We ran harmonic transition-state theory on optB88-vdW//rev-vdW-DF2 on the surface reaction CH₃CH₂OH_ads → CH₂CH₂OH_ads + H_ads on Mo(110) with 1.8 × 10¹⁴ cm⁻² of preadsorbed CH₂CHCHCH₂ (1.12 nm² cell) (remark: the same calculation in rev-vdW-DF2 missed its lab check on clean surfaces' barriers; the layer has a lower arrangement that the search missed) and found that its log10 of the forward rate constant in s⁻¹ (200 °C) is 4.7, its log10 of the forward rate constant in s⁻¹ (300 °C) is 6.1, its log10 of the forward rate constant in s⁻¹ (400 °C) is 7.1 and its log10 of the backward rate constant in s⁻¹ (300 °C, per site at unit coverages) is 2.2.
When the gas-phase protolysis MnCp2 + HCl → MnCpCl + CpH is calculated with ωB97M-V//ωB97X-D3(BJ), the Eckart tunneling factor at the highest transition state (100 °C) is 1, the Eckart tunneling factor at the highest transition state (200 °C) is 1, the Eckart tunneling factor at the highest transition state (300 °C) is 1 and the Eckart tunneling factor at the highest transition state (400 °C) is 1.
When B on Zr's site in monoclinic ZrO2 in P21/c is calculated with HSE06 (remark: this charge state isn't settled), the distance from the B atom to its nearest neighbour, O (charge +2) is 1.36 Å and the displacement of the B atom from the lattice site (charge +2) is 1.38 Å.
We ran rev-vdW-DF2 + harmonic transition-state theory on inward diffusion of N at the Si-terminated NiSi2(111) surface (the most weakly bound atom of an adsorbed layer of 5.9 N atoms/nm² (3 per cell), with the others left on the surface, from its most stable site on the surface to that up to 2.58 Å deep) (remark: not checked against measurements; the layer reconstructs the surface, and other reconstructions may be lower; a whole plane shifted sideways, so it may depend on the slab's size; the saddle leads to a state with a displaced host atom) and found that its log10 of the rate constant in s⁻¹ (200 °C) is -1.8, its log10 of the rate constant in s⁻¹ (300 °C) is 0.8 and its log10 of the rate constant in s⁻¹ (400 °C) is 2.6.
We ran r²SCAN on an O atom (bonded to 2 Ga and 2 Zn; to 2 Ga and 1 Zn without the defect; 2.56 Å from the defect) at interstitial H (charge -1; as H on metal; nearest metals Ga at 1.5 Å, Zn at 2.8 Å, Zn at 2.9 Å, Ga at 3.1 Å and Ga at 3.2 Å) in amorphous Ga-Zn oxide (Ga:Zn = 1:1) (remark: such values missed their lab check; a learned potential made the glass; usually not the lowest form at this charge) and found that its quadrupole coupling C_Q of ¹⁷O is -2.28 MHz and its field-gradient asymmetry η is 0.39.
We ran HISS on substitutional hafnium (Hf_Ga) near the interface in an amorphous HfO₂-on-InGaZnO₄ stack, both layers amorphous (1.1 Å into the amorphous InGaZnO4 from interface 1, at a site bonded to 5 O, Fermi level at the VBM of amorphous InGaZnO4, against hcp Hf and α-Ga) (remark: one site in one model; a hybrid's energy for a metal is a doubtful reference; not checked against measurements) and found that its formation energy (charge +1) is -8.02 eV.
We ran r²SCAN ΔSCF on r²SCAN+rVV10 geometries on an O atom (in C5MoO5; bonded to C; one of 5 alike) of reacted Mo(CO)6 (split into C5MoO5 (on Ge and Si) and CO (on Si)) on p(2×2) asymmetric-dimer phase of clean Si₀.₅Ge₀.₅(100) (coverage 0.82 per nm²) (remark: not checked against measurements; one random arrangement of the alloy; other products may be lower; less sure, as electrons probably drifted into a level that the hole pulls down) and found that its core-level O 1s binding-energy shift (relative to O bonded to C in gaseous hexacarbonylmolybdenum) is -1.88 eV and its final-state (screening) part of the O 1s shift (relative to O bonded to C in gaseous hexacarbonylmolybdenum) is -1.81 eV.
When pyridine adsorbed on AlN(10-10), with one F on each top Al and one H on each top N (coverage 1.08 per nm², intact) is calculated with ωB97M-V//r²SCAN+rVV10 (remark: not checked against measurements), the adsorption energy (negative if bound) is -0.67 eV.
When a Si dangling bond backed by two O and one Ge near the interface of SiO₂ on the (001) face of Ge (1.1 Å into the amorphous SiO2 from interface 2, total charge 0, reaction: Si• + NH3 → Si-NH2 + H) is calculated with HSE06 (remark: one path at one site in one model; the bonds that change differ from those named; the released atom ends up bonded, not free; an end point may not be fully relaxed; more than one step, with one saddle converged; not checked against measurements), the energy of the transition state relative to the neutral dangling bond alone and NH3 in the gas is 0.37 eV.
When the aqueous oxidation of the Si-Si bond of SiH-Si at a corner of a ten-atom cage cut from silicon and capped with H, as on a (111) face (a cluster model of silicon) by peracetic acid with HF (3 further explicit waters, etchant at 1 mol/L, its parts already together, an alternative to the lowest path found, one-step oxidation) is calculated with PBE0-D3(BJ)/SMD//B3LYP-D4 (remark: this method missed its lab check), the Gibbs energy barrier at 25 °C (largest rise from the reactants or any minimum reached first) is 107.6 kJ/mol.
We ran r²SCAN+rVV10 + transition-state theory with a kT/h prefactor on an ordinary C–C bond in the vicinity of the interface of SiO₂ with the polar surfaces of 4H-SiC (model 4) (1.1 Å into the 4H-SiC from interface 1, the Si face, (0001), of 4H-SiC against SiO2, total charge 0, reaction: C-C + H2S → C-SH + H-C) (remark: one path at one site in one model; an end point may not be fully relaxed; more than one step, with one saddle converged; not checked against measurements) and found that its log10 of the zero-point-corrected forward rate per second (at 125 °C) is -24.4 and its log10 of the zero-point-corrected forward rate per second (at 400 °C) is -8.9.
When a surface O atom (bonded to H and Si, and to Ga of the adsorbate; donating an H bond to O; 0.1 Å below the adsorbate-free surface's top heavy atom) beside intact adsorbed GaBr3 on OH-terminated α-cristobalite SiO₂(101) bearing 4.9 single Si–OH groups per square nanometer (coverage 0.61 per nm²) is calculated with HSE06 ΔSCF on r²SCAN+rVV10 geometries (remark: its lab check passed, but had no case like this), the core-level O 1s binding energy (from the vacuum level of the adsorbate-free surface, calibrated to one measured line) is 539.50 eV and the core-level O 1s binding-energy shift (relative to the substrate's own line) is 1.55 eV.
We ran r²SCAN with HSE06 band edges on Pt substituting for B (Pt_B) in monoclinic Al₇BN₈ in Cm (an ordered alloy) (remark: a charge may not be stable) and found that its highest stable charge is 3 e.
We ran rev-vdW-DF2 on the reaction Al(Me-amd)Cl2* → AlCl2* + Me-amd* on Al/Cu-terminated θ-CuAl2(101) (Me-amd: N,N'-dimethylacetamidinate) and found that its Al-N distance in the transition state (breaking bond) is 2.65 Å, its magnitude of the transition state's imaginary frequency (rigid slab) is 107 cm-1, its net Bader charge on the adsorbate in the transition state is -0.56 e and its zero-point correction to the forward barrier is -0.02 eV.
When gaseous MoOF3 (name: trifluorooxomolybdenum) is calculated with G0W0@ωB97X-D3(BJ)//ωB97X-D3(BJ) (remark: not checked against measurements), the binding energy of occupied level 1 (counted from the highest, with levels of like energy grouped) is 9.8 eV, the binding energy of occupied level 2 (counted from the highest, with levels of like energy grouped) is 14.2 eV, the binding energy of occupied level 3 (counted from the highest, with levels of like energy grouped) is 14.5 eV, the binding energy of occupied level 4 (counted from the highest, with levels of like energy grouped) is 14.9 eV, the binding energy of occupied level 5 (counted from the highest, with levels of like energy grouped) is 15.5 eV and the binding energy of occupied level 6 (counted from the highest, with levels of like energy grouped) is 15.7 eV.
We ran RPBE on r²SCAN geometries on dissolved Ta in NbSi2 in P6222 (rich limits set by the pure elements or spontaneous vacancies, ignoring other compounds) (remark: not checked against measurements) and found that its equilibrium activation energy of diffusion as an interstitial, from its most stable site (Nb-rich) is 5.21 eV and its equilibrium activation energy of diffusion as an interstitial, from its most stable site (Si-rich) is 6.79 eV.
When a single Mn adatom on β-Si3N4(10-10) with 4.5 NH2 and 4.5 NH per nm² (unreacted with the surface) is calculated with rev-vdW-DF2 (remark: the same calculation in r2SCAN+rVV10 missed its lab check), the binding energy against the free atom (positive if bound) is 0.61 eV.
We ran PBEsol on rescaled r²SCAN geometries on Cl bound to the Al vacancy in hexagonal Ti₂AlN in P6₃/mmc (remark: not checked against measurements) and found that its log10 of the vacancies per host atom needed to trap half of the Cl (100 °C) is -51.8, its log10 of the vacancies per host atom needed to trap half of the Cl (400 °C) is -29.2 and its log10 of the vacancies per host atom needed to trap half of the Cl (800 °C) is -18.8.
We ran transition-state theory on RPBE with r²SCAN+rVV10's prefactor on a single W adatom at a square-microfacet (A-type) step on the Ir(111) surface (remark: the same calculation in r2SCAN+rVV10 missed its lab check on barriers) and found that its rate per path of hopping along the step's foot (25 °C) is 2.6e-09 s⁻¹, its rate per path of hopping along the step's foot (100 °C) is 4.7e-05 s⁻¹, its rate per path of hopping along the step's foot (250 °C) is 3.2 s⁻¹ and its rate per path of hopping along the step's foot (400 °C) is 1600 s⁻¹.
When GaSb:Sn (F-43m, [Sn] = 1.1×10²¹ cm⁻³, 6.25% of the Ga sublattice) (periodic array of neutral dopants, at the undoped r2SCAN+rVV10 lattice, no spin-orbit coupling) is calculated with HSE06 on r²SCAN geometries (remark: not checked against measurements), the Fermi level above the conduction band edge (undoped host with as many electrons in rigid bands) is 0.633 eV and the density of states at the Fermi level (undoped host with as many electrons in rigid bands) is 6.3e+21 per eV per cm³.
We ran r²SCAN+rVV10 with PBEsol's Born charges and ε∞ on Ruddlesden-Popper Sr4Ti3O10 with 1 Ba for Sr in 2 formula units (stress-free, space group Amm2, the ideal Ruddlesden-Popper cell's axes a ≤ b, single domain at 0 K and fixed strain) (remark: this method missed its lab check; a very soft mode makes the permittivity uncertain along one axis; functionals disagree over twofold along one direction) and found that its lowest principal static permittivity is 39.4, its middle principal static permittivity is 446 and its highest principal static permittivity is 510.
We ran r²SCAN on In substituting for Ni (In_Ni) in trigonal Ni₂Al₃ in P-3m1 (remark: not checked against measurements) and found that its solution energy (against bulk In and bulk Ni) is 2.86 eV.
When F substituting for S (F_S) in cubic Zn₄SeS₃ in P-43m (an ordered alloy, with the pure elements as reservoirs) is calculated with r²SCAN with HSE06 band edges (remark: not checked against measurements), the formation energy with Fermi level in mid gap is -1.01 eV and the most stable charge with Fermi level in mid gap is 1 e.
When the reaction Si-C + HBr → Si-Br + H-C of one molecule with one Si-C bond in organosilicate glass (SiCOH) with CH2 as a quarter of its bridges (modelled as Si32C16O48H32) (at one 1.85 Å bond picked as typical, with the attacked Si bonded to 2 O and 2 C, and the leaving C to 2 H and 2 Si at angles of 110°, 110° and 111° to the bond) is calculated with rev-vdW-DF2 on r²SCAN+rVV10 geometries (remark: the same calculation in r2SCAN+rVV10 missed its lab check on reaction energies; the glass is a bond-switching model), the reaction energy (from the free gas and the empty glass, negative if favourable) is 0.30 eV.
We ran PBEsol on Ti substituting for Mg (Ti_Mg) in magnesia (charge +1, 1 unpaired electron) (remark: sensitive to a small gap between the defect's levels) and found that its on-site force constant of Ti (softest direction) is 18.7 eV/Å², its on-site force constant of Ti (intermediate direction) is 20.0 eV/Å² and its on-site force constant of Ti (stiffest direction) is 20.0 eV/Å².
When an O atom (in C5H3F6O2; bonded to C, and to Si of the surface; accepting an H bond from O) of reacted hexafluoroacetylacetone (enol) (turned into C5H3F6O2 (with H from the slab, on Si)) on (110) face of silicon whose topmost atoms each carry a single hydrogen atom (coverage 0.80 per nm²) is calculated with r²SCAN on r²SCAN+rVV10 geometries (remark: other products may be lower), the Bader charge of O (ground state) is -1.37 e, the Bader charge of O (with the core hole, counting its charge) is -0.82 e and the adsorbate's gain of Bader electrons with the core hole (which overstates the charge transfer) is 0.19.
When Cr substituting for In (Cr_In) in cubic InAl₃As₄ in P-43m (an ordered alloy) is calculated with DD-RSH-CAM, the distance from the Cr atom to its nearest neighbour, As (charge +1) is 2.49 Å, the displacement of the Cr atom from the lattice site (charge +1) is 0.02 Å, the distance from the Cr atom to its nearest neighbour, As (charge 0) is 2.50 Å, the displacement of the Cr atom from the lattice site (charge 0) is 0.12 Å, the distance from the Cr atom to its nearest neighbour, As (charge -1) is 2.55 Å and the displacement of the Cr atom from the lattice site (charge -1) is 0.00 Å.
We ran RPBE on rescaled r²SCAN geometries on an additional Cl atom in a-W₄N (in one cell, at the highest saddle of the easiest endless path, with nearby atoms W 2.25, W 2.28, W 2.40, W 2.47 Å away, without zero-point energy) (remark: not checked against measurements; a most stable site has a host atom moved to another place, and a lower one may have been missed; for H in metallic glasses such barriers are mostly above the measured ones; a learned potential made the glass) and found that its activation energy of diffusion is 3.23 eV.
When Li substituting for Nb (Li_Nb) in hexagonal niobium mononitride in P-6m2 (rich limits set by the pure elements or spontaneous vacancies, ignoring other compounds) is calculated with optB86b-vdW on r²SCAN geometries (remark: not checked against measurements), the solution energy (Nb-rich, Li from bulk Li) is 2.27 eV and the solution energy (N-rich, Li from bulk Li) is -0.40 eV.
We ran HSE06 on r²SCAN geometries on an O atom (neighbours Zn at 1.92 Å (which has 4 O), Zn at 1.97 Å (4 O), In at 2.19 Å (5 O), In at 2.20 Å (6 O); 2.67 Å from the defect) at an O vacancy holding one H (charge +1; as H on metal; the missing O was bonded to 2 In and 2 Zn; nearest metals Zn at 2.0 Å, In at 2.1 Å, In at 2.4 Å, Zn at 2.5 Å and Zn at 3.5 Å) in amorphous In-Ga-Zn-O (In:Ga:Zn = 2:1:3) (remark: such values missed their lab check; a learned potential made the glass; the sign means little, as η is near 1) and found that its quadrupole coupling C_Q of ¹⁷O is -1.55 MHz and its field-gradient asymmetry η is 0.65.
We ran r²SCAN molecular dynamics on the recoil ejection of S from the surface of initially bare Cu(110), then modified (added S: 16.7 per nm²) (kick along the outward normal to the S atom, which has 4 S-Cu bonds to the surface and is outermost, 0.72 nm² cell at 0 K, one trajectory after a recoil of 5.734 eV) and found that its force pulling the S back (at 9.11 fs) is 2.27 eV/Å, its force pulling the S back (at 19.53 fs) is 3.04 eV/Å, its force pulling the S back (at 32.38 fs) is 2.00 eV/Å, its force pulling the S back (at 45.71 fs) is 1.52 eV/Å, its force pulling the S back (at 66.15 fs) is 1.00 eV/Å and its force pulling the S back (at 91.38 fs) is 0.56 eV/Å.
We ran r²SCAN on HSE06 geometries on the Si-vacancy pair (Si_B–Va_N) in hexagonal boron nitride (at the measured lattice, charge +1, spin 1/2, about C2 symmetry, nucleus: N with 3 B at 1.41 to 1.45 Å, 1.41 Å from the atom with the most spin, mean of 2 alike) (remark: in a test radical the isotropic part was over 25% off the all-electron value) and found that its isotropic ¹⁴N hyperfine coupling a is 14.5 MHz and its axial ¹⁴N hyperfine coupling b (A∥ = a + 2b) is 2.56 MHz.